Calculated properties

formula & case & functional & remark & q$_{Bader}$ of the reacting C atom at the transition state [e] & q$_{Bader}$ of the reacting H atom at the transition state [e] \\
\hline
clean W(110) surface & reaction MeSO3H → CH3O3S* + H* (by C-H scission; MeSO3H = methanesulfonic acid), 1.13 nm² cell & r2SCAN+rVV10 & - & -0.37 & -0.08 \\
bare Cu(111) & reaction [C6H5N]H* + RuO4 → [C6H5N]ORuO2(OH)* at a full inhibitor layer of aniline (bound by aniline → C6H6N* + ½ H2; 5.4 per nm²), less one molecule per cell,, 1.48 nm² cell & r2SCAN+rVV10 & - & 0.03 & 0.26 \\
clean Ru(0001) surface & reaction Hf(NEtMe)4 → C12H31HfN4* + H* (by C-H scission; Hf(NEtMe)4 = tetrakis(ethylmethylamido)hafnium) at a full inhibitor layer of trimethoxy(propyl)silane (bound by Si(nPr)(OMe)3 → SiC6H15O3* + ½ H2; 1.9 per nm²), 1.57 nm² cell & r2SCAN+rVV10 & an unconfirmed saddle; the inhibitors move aside, over an unknown barrier & -0.16 & -0.06 \\
clean Mo(110) surface & reaction Mo(PhEt)2 → C16H19Mo* + H* (by C-H scission; Mo(PhEt)2 = bis(ethylbenzene)molybdenum) at a full inhibitor layer of butanal (bound by butanal → C4H7O* + ½ H2; 5.9 per nm²), less one molecule per cell,, 1.54 nm² cell & r2SCAN+rVV10 & - & -0.22 & -0.28 \\